Computed values

hydroxylated α-Al2O3(0001) (15.3 bridging OH/nm²), ordered monolayer of the aminosilane C22H49NSi (O-H* + R-SiMe2(NMe2) → O-SiMe2R* + HNMe2, R = octadecyl), grafting density 2.56 molecules/nm², 2 per simulation cell
functional: r2SCAN+rVV10 on rev-vdW-DF2 geometries
remark: not checked against measurements
reaction energy per molecule (from the uncoated surface and the gas, negative if favourable): -1.63 eV

unmodified ruthenium (0001), ordered monolayer of the thiol C11H25NS (R-SH → RS* + ½ H2, R = 11-aminoundecyl), grafting density 5.29 molecules/nm², 1 per simulation cell
functional: BEEF-vdW on rev-vdW-DF2 geometries
remark: not checked against measurements
reaction energy per molecule (from the uncoated surface and the gas, negative if favourable): -2.63 eV
work function of the uncoated surface: 5.23 eV

unmodified copper (111), ordered monolayer of the thiol C11H24S (R-SH → RS* + ½ H2, R = undecyl), grafting density 5.21 molecules/nm², 2 per simulation cell
functional: rev-vdW-DF2
remark: not checked against measurements; without the metal adatoms that real thiolates bind
reaction energy per molecule (from the uncoated surface and the gas, negative if favourable): -1.97 eV
reaction energy per area (from the uncoated surface and the gas, negative if favourable): -10.2 eV/nm²

unmodified molybdenum (110), ordered monolayer of the sulfonic acid C12H26O3S (R-SO3H → RSO3* + ½ H2, R = dodecyl), grafting density 4.09 molecules/nm², 2 per simulation cell
functional: r2SCAN+rVV10 on rev-vdW-DF2 geometries
remark: not checked against measurements
reaction energy per molecule (from the uncoated surface and the gas, negative if favourable): -3.66 eV
work function of the uncoated surface: 4.77 eV